Calculated properties

## gas-phase reaction RuI3 → RuI2 + I
rev-vdW-DF2//PBE0-D3(BJ) results
remark: not checked against measurements; spin-orbit coupling is treated only roughly
molar enthalpy of reaction at 298 K: 218.5 kJ/mol

## beta-BW, c < a < b setting
r2SCAN + Boltzmann transport with electron-phonon scattering results
remark: this method missed its lab check on Hall coefficients for a constant mean free path
ordinary low-field Hall coefficient R_H for B ∥ a at 295 K (negative for electrons): -0.762 ×10⁻¹⁰ m³/C
low-field Hall coefficient R_0 for H ∥ b at T = 295 K: -0.789 ×10⁻¹⁰ m³/C
ordinary part of the weak-field Hall coefficient at 295 K for H//c (R_H < 0 if electron-like): -1.90 ×10⁻¹⁰ m³/C
directional mean of the ordinary Hall coefficient for ω_cτ ≪ 1 at 295 K (R_H < 0 for electrons): -1.15 ×10⁻¹⁰ m³/C
phonon-limited μ_H at 295 K (from directional averages): 9.0 cm²/(V s)

## amorphous GaZnO_x (Ga/Zn = 2/1), Ga atom (bonded to 4 O at 1.81 to 1.91 Å), quenched sample no. 1, free of defects
r2SCAN meta-GGA results
remark: such values missed their lab check; a learned potential made the glass
⁷¹Ga quadrupolar coupling constant C_Q: -19.1 MHz
EFG asymmetry parameter η: 0.83

## low quartz (O2Si), C at an interstitial site (C_i), charge +1, spin 1/2, about C1 symmetry, nucleus: Si with 3 O at 1.58 Å and 1 C at 1.97 Å, 2.69 Å from the atom with the most spin
r2SCAN on HSE06 geometries results
remark: a lower, rearranged state exists
integrated spin magnetization in the atom's Voronoi volume: 0.096 electrons

## m-O2Zr, zirconium–oxygen divacancy (V_Zr–V_O), charge -3, spin 1/2, on the O site with 3 Zr at a mean 2.09 Å, about C1 symmetry, nucleus: Zr with 7 O at 2.06 to 2.28 Å, 3.39 Å from the atom with the most spin
r2SCAN on HSE06 geometries results
remark: hardly checked against measurements for such a metal; much of the isotropic part may be the PAW potential's error; the isotropic part is numerically unsure by about 3 MHz; the orbital term is left out, and may be large; the isotropic part lacks core polarization; in a test radical the isotropic part was over 25% off the all-electron value
isotropic component of the ⁹¹Zr hyperfine tensor: -8.32 MHz

## P at the Σ11 (332)[1-10] symmetric tilt grain boundary in bcc Mo, one solute atom per 0.93 nm²
r2SCAN meta-GGA results
remark: this method missed its lab check
solute binding energy at the most stable site relative to a substitutional site in bulk Mo, negative if bound: -1.43 eV

## ZrO2 in the polar orthorhombic Pca2_1 structure doped with Ge at 6.25% of cation sites and containing uncompensated O vacancies at 3.12% of O sites, cell and ions relaxed to zero stress, single Zr30Ge2O62 SQS cell, single-domain state, 1 along the long axis, 3 along P measured from the fluorite phase
DFT (PBEsol) results
remark: not checked against measurements; functionals disagree widely
piezoelectric coefficient d33: -3.4 pm/V
effective piezoelectric coefficient d33,f of a clamped film along c: -5.94 pm/V

## amorphous In-Zn oxide (In:Zn = 1:2), In atom (bonded to 5 O; 2.43 Å from the defect) at interstitial H (charge -1; as a hydroxyl; nearest metals Zn at 2.4 Å, In at 2.4 Å, In at 2.8 Å, Zn at 3.0 Å and In at 3.0 Å)
LAK on r2SCAN geometries results
remark: such values missed their lab check, which had only other elements; a learned potential made the glass; it may ionize in a larger cell; metals trap two of the electrons, and in HSE06 such forms are almost never as stable as charge +1
¹¹⁵In quadrupolar coupling constant C_Q: 230 MHz

## an extra Pb atom in porous organosilicate glass (SiCOH) with two methyl groups to three Si, charge +1, Fermi level at mid-gap, mean over cells' lowest sites
DD-PBE0 on r2SCAN geometries results
remark: not checked against measurements; the glass is a bond-switching model
solution energy with a gas-phase Pb atom as reference: -1.36 eV

## gaseous MoCpF2, name: (cyclopentadienyl)difluoromolybdenum
ωB97M-V//ωB97X-D3(BJ) results
remark: a ground state's spin is unsure
Mo 4d contribution to the orbital from which the electron is removed in vertical ionisation: 72 %
F 2p contribution to the orbital from which the electron is removed in vertical ionisation: 18 %
C 2p contribution to the orbital from which the electron is removed in vertical ionisation: 5 %
ionized-orbital character not attributable to occupied free-atom shells (vertical ionization): 4 %
rms radius of the hole orbital for vertical ionization: 1.4 Å

## the Σ9 (11 11 -1)/(-1-11)[1-10] asymmetric tilt grain boundary in fcc Ir
LAK + Landauer transport results
remark: the same calculation in r2SCAN missed its lab check
RA product: 0.627 fΩ m²
mean electron reflection probability for incidence from the (11 11 -1) grain: 56.0 %
mean electron reflection probability for incidence from the (-1-11) grain: 53.1 %
Landauer conductance per unit area: 0.8698 ×10¹⁵ S/m²

## the aqueous cleavage of the Si-N bond of Si(NH2)2F-NHSiH3 (a cluster model of silicon nitride) by F⁻, 6 further explicit waters, etchant at 1 mol/L, associative path
PBE0-D3(BJ)/SMD//B3LYP-D4 results
remark: this method missed its lab check; in ωB97M-V/SMD it lies below a neighboring minimum, so is no barrier from that side
Gibbs energy of the sixth transition state relative to the separated reactants (H transfer, 25 °C): -0.5 kJ/mol
Gibbs energy of the seventh transition state relative to the separated reactants (H transfer, 25 °C): 23.3 kJ/mol
Gibbs energy of the ninth transition state relative to the separated reactants (Si-N breaks, 25 °C): 36.8 kJ/mol

## diamond cubic Si (space group Fd-3m), interstitial Fe, charge +1, spin 3/2, about C3v symmetry, nucleus: Fe with 10 Si at 2.42 to 2.80 Å, part of the defect and with the most spin
DD-PBE0 on HSE06 geometries results
remark: transition-metal guests' couplings missed their lab check; the orbital term is left out, and may be large
A_iso(⁵⁷Fe): -12.9 MHz
b(⁵⁷Fe) in A∥ = a + 2b: 2.18 MHz

## RuSi (space group Pm-3m, No. 221), under uniaxial tension along [110], all other stress components relaxed
r2SCAN meta-GGA results
remark: past the first instability in r2SCAN
strain perpendicular to both the pulling direction and [001] at 7.5% axial extension: -3.3 %
strain perpendicular to both the pulling direction and [001] at 10% axial extension: -4.0 %
strain perpendicular to both the pulling direction and [001] at 12.5% axial extension: -4.6 %
strain perpendicular to both the pulling direction and [001] at 15% axial extension: -5.2 %
strain perpendicular to both the pulling direction and [001] at 17.5% axial extension: -5.7 %
strain perpendicular to both the pulling direction and [001] at 20% axial extension: -6.1 %

## the transition state of the gas-phase oxidative addition W(CO)5 + Si2H6 → W(SiH3)2(CO)5, singlet path
ωB97X-V results
d(Si–Si) of the breaking bond: 2.40 Å
breaking Si···Si Mayer bond order: 0.88
W-Si distance (shorter forming bond): 3.17 Å
W-Si Mayer bond order (shorter forming bond): 0.15
W-Si distance (longer forming bond): 3.25 Å
W-Si Mayer bond order (longer forming bond): 0.14

## CH3NCH2 adsorbed on Ni(111)
detailed balance with unit sticking on r2SCAN+rVV10//rev-vdW-DF2 results
remark: the same calculation in rev-vdW-DF2 missed its lab check on binding energies
common logarithm of the desorption rate coefficient k_des in s⁻¹ at 200 °C: 2.1
common logarithm of the desorption rate coefficient k_des in s⁻¹ at 300 °C: 4.8
common logarithm of the desorption rate coefficient k_des in s⁻¹ at 400 °C: 6.6